Calculated properties

When SrZrSi₃O₉ in #188 is calculated with r2SCAN, the average QTAIM charge of Sr is 1.73 e, the average QTAIM charge of Zr is 2.77 e, the average QTAIM charge of Si is 3.33 e and the average QTAIM charge of O is -1.61 e.
We ran r²SCAN shifted to the HSE06 gap on monostrontium ruthenate in #12 and found that its computed absorption onset relative to the band gap is 0.08 eV, its direct optical absorption onset E_onset at 10 μm⁻¹ is 2.05 eV and its ideal solar cell efficiency η (thickness L = 0.5 μm, direct absorption) is 24.4 %.
We ran r2SCAN on K2AgF3 in Immm and found that its energy above the hull (EAH) is 29 meV atom⁻¹, its cohesive energy E_c is 3.52 eV atom⁻¹ and its volumetric mass density is 3.90 g/cm^3.
We ran r2SCAN on La₂TiPt₄Ge₃ in #115 and found that its magnitude of e²qQ/h at the Ti site is 5.73 MHz and its highest NQR transition frequency for Ti is 1.23 MHz.
We ran r2SCAN on BaAg3 in Pmmn and found that its ε″ (interband, 0.5 eV) is 65, its ε″ (interband, 0.75 eV) is 34, its ε″ (interband, 1 eV) is 21, its ε″ (interband, 1.25 eV) is 19, its ε″ (interband, 1.5 eV) is 17 and its ε″ (interband, 2 eV) is 9.4.
When CaRh₆Bi₄ in #187 is calculated with r2SCAN, the single-crystal elastic constant C11 is 180 GPa, the single-crystal elastic constant C12 is 122 GPa, the single-crystal elastic constant C13 is 108 GPa, the single-crystal elastic constant C33 is 171 GPa and the single-crystal elastic constant C44 is 31.8 GPa.
When NaRaSb in P-62m is calculated with r²SCAN+rVV10, the nearest-neighbour bond length d(Na–Sb) is 3.31 angstrom and the nearest-neighbour bond length d(Ra–Sb) is 3.61 angstrom.
We ran r2SCAN on LiSrCuO₂ in #13 and found that its electron effective mass is 0.66 m0.